Q: What does r2SCAN+D3(BJ)-ATM give for Mo_V in sulvanite VCu3S4 (space group P-43m) (1 in 4)?
A: The net spin moment of the cell is 1 μB and the largest spin moment on one atom is 0.437 μB.

Q: What does DFT (PBEsol) give for the (001) facet of SC16 aluminium arsenide (7.0 Å film)?
A: The surface energy is 0.48 J/m2.

Task: estimate the PET-OMat-S (machine-learned potential) result for NiPdSi2 (space group P21/m).
Answer: bulk modulus 152 GPa

Task: estimate the DFT-LDA result for a nanosheet of zirconium(IV) telluride (space group P-3m1) (3 layers).
Answer: density of states within about 0.2 eV of the Fermi level 0.320 states/eV per atom

Task: estimate the SevenNet-0 (machine-learned potential) result for neutral Mo_Se (next to 3 W) in ordered W0.5Mo0.5Se2 (space group P-6m2) (24-atom cell, from the pure elements) (remark: doubtful: it includes the strain energy of another functional's geometry).
Answer: defect formation energy 3.77 eV

Task: estimate the DFT (PBE) result for the (001) facet of Au2Pd (space group I4/mmm) (12.1 Å film).
Answer: mean distance to the nearest neighbour 2.829 Å, distance between the film's outermost nuclei 9.755 Å and shortest distance between two atoms 2.825 Å

Experimentally, SiO2 (amorphous) has an electron affinity of 0.9 eV (300 K, approximate).
Task: estimate the DFT (PBE) result for the (0001) facet of alpha-quartz silicon(IV) oxide (space group P3221) (11.0 Å film).
Answer: electron affinity 4.72 eV

Q: What does r2SCAN meta-GGA give for WGeSi (space group Cmmm)?
A: The density of states within about 0.2 eV of the Fermi level is 0.141 states/eV per atom.

Task: estimate the MACE-MPA-0 (machine-learned potential) result for Sn2GeN4 (space group I-42d).
Answer: volume 13.9 Å³/atom

Q: What does r2SCAN meta-GGA give for HfSTe (space group P3m1)?
A: The density of states within about 0.2 eV of the Fermi level is 0.148 states/eV per atom.

Task: estimate the DFT-LDA result for the (110) facet of beta-nickel monohydride (3.9 Å film).
Answer: density of states within about 0.2 eV of the Fermi level 1.006 states/eV per atom

Q: What does r2SCAN+rVV10 give for the (010) facet of Cr2Nb2CN (space group P21/m) (6.1 Å film) (remark: doubtful: a missing or small moment may come from starting with too little spin, or none)?
A: The work function is 3.85 eV.

Task: estimate the DFT-LDA result for ordered Sn0.25Si0.25Ge0.5 (space group P3m1).
Answer: density of states within about 0.4 eV of the Fermi level 0.091 states/eV per atom

Task: estimate the r2SCAN+rVV10 result for HfZrTi2Se8 (space group P2/m).
Answer: density of states within about 0.4 eV of the Fermi level 0.181 states/eV per atom

Q: What does DFT (PBEsol) give for In_Ge in Th2SiGeO8 (space group I-4m2) (1 in 4) (remark: doubtful: the moment doesn't fit the electron count, so bands are partly filled on this k-mesh)?
A: The computed widest gap near the Fermi level is 4.157 eV and the computed gap between filled and empty levels is 0.000 eV.

Q: What does HSE06 hybrid DFT give for the (100) facet of GeSc2S4 (space group I-4m2) (5.2 Å film)?
A: The ionization energy is 5.28 eV.

Q: What does DFT (PBE) give for the (001) facet of GaW4S8 (space group F-43m) (9.8 Å film)?
A: The density of states within about 0.2 eV of the Fermi level is 0.358 states/eV per atom.

Q: What does DFT (PBEsol) give for Ag_Cd in Zn3CdSO3 (space group Pm) (under +1.5% of biaxial strain in the (001) plane (on the ordered crystal's own axes), 1 in 4)?
A: The computed gap between filled and empty levels is 0.115 eV.

Q: What does DFT (PBEsol) give for neutral V_Si (site 2 of 9) in ordered Ge0.25Si0.75 (space group P3m1) (48-atom cell)?
A: The mean outward shift of the defect site's first shell of neighbours is -0.268 Å and the largest shift of a host atom is 0.321 Å.

Q: What does DFT-LDA give for a nanosheet of WCu2S2Se2 (space group Fmm2) (2 layers) (remark: doubtful)?
A: The electron affinity is 4.61 eV.

Task: estimate the revPBE result for Na6AsPSe8 (space group P-4).
Answer: mean electron mass 0.52 m_e

Q: What does DFT (PBEsol) give for Al2In2BAs5 (space group Cm)?
A: The energy of formation is -0.14 eV/atom.

Q: What does DFT (PBEsol) give for a neutral Mg vacancy in B2 AuMg (space group Pm-3m) (32-atom cell, Au-rich)?
A: The defect formation energy is 0.74 eV.

Task: estimate the PET-OMat-S (machine-learned potential) result for ordered In0.5Ga0.5N (space group C2/m).
Answer: bulk modulus 173 GPa

Task: estimate the WC result for the (100) surface of MnVO4 (space group Pmn21) (8.6 Å film).
Answer: largest spin moment on one atom 3.805 μB

Q: What does DFT (PBEsol) give for the (110) surface of rock-salt NaBr (space group Fm-3m) (10.5 Å film)?
A: The ionization energy is 5.91 eV.

Task: estimate the PBE0@PBE result for the (010) surface of Al4P3As (space group Cm) (7.8 Å film).
Answer: computed band gap 2.67 eV

Task: estimate the rev-vdW-DF2 result for the (010) facet of Hf2CN (space group C2/m) (6.5 Å film) (remark: doubtful).
Answer: density of states within about 0.2 eV of the Fermi level 0.572 states/eV per atom

Q: What does HSE06@PBE give for a sheet of W4S7Te (space group Cm) (1 layer)?
A: The computed band gap is 2.34 eV.

Q: What does DFT (PBEsol) give for the (001) facet of palladium ditelluride (space group Pa-3) (6.8 Å film) (remark: doubtful: it includes the strain energy of another functional's geometry)?
A: The surface energy is 0.41 J/m2.

Q: What does PW91 give for the (111) facet of copper (space group Fm-3m) (12.4 Å film)?
A: The density of states within about 0.2 eV of the Fermi level is 0.311 states/eV per atom.

Q: What does r2SCAN meta-GGA give for Al2GaLa2As (space group Imm2)?
A: The density of states within about 0.4 eV of the Fermi level is 0.300 states/eV per atom.